formula, symmetry, system, functional, net moment [μB/atom]
CoCu₃Ni, "Fmm2, No. 42", I4mm order, r2SCAN, 0.48